## ZrO2:Ge,Sn (6.25 and 6.25 cat%, respectively) in the monoclinic P21/c phase, fully relaxed, single Zr28Ge2Sn2O64 SQS
DFT-r2SCAN results
remark: not checked against measurements
shortest edge of the pseudocubic cell: 5.135 Å
middle edge of the pseudocubic cell: 5.144 Å
longest edge of the pseudocubic cell: 5.386 Å

## amorphous In-Ga-Zn oxide (In:Ga:Zn = 1:4:1), O atom (bonded to 2 Ga and 1 Zn; 2.96 Å from the defect) at an O vacancy holding one H (charge -1; as H on metal; the missing O was bonded to 2 Ga and 1 Zn; nearest metals Zn at 1.6 Å, Ga at 1.7 Å, Ga at 1.9 Å, Ga at 3.2 Å and Ga at 3.2 Å)
LAK on r2SCAN geometries results
remark: such values missed their lab check; a learned potential made the glass; metals trap two of the electrons, and in HSE06 such forms are almost never as stable as charge +1
quadrupole coupling C_Q of ¹⁷O: 4.68 MHz